According to r²SCAN+rVV10 on rescaled r²SCAN geometries, boron trapped by the carbon vacancy in VC in Fm-3m, no. 225 (B next to 6 V) (remark: not checked against measurements; run without spin, though r2SCAN would give the crystal moments) has an E_b of interstitial B to the vacancy (no ZPE, E_b > 0 for attraction) of 1.11 eV and a B–vacancy binding energy (relative to interstitial B, positive for attraction, with r2SCAN ZPE correction) of 1.12 eV.

At the PBEsol on rescaled r²SCAN geometries level, boron trapped by the nitrogen vacancy in Ti2N in P42/mnm, no. 136 (B next to 6 Ti) (remark: not checked against measurements) shows an E_b of interstitial B to the vacancy (no ZPE, E_b > 0 for attraction) of 1.85 eV and a B–vacancy binding energy (relative to interstitial B, positive for attraction, with r2SCAN ZPE correction) of 1.85 eV.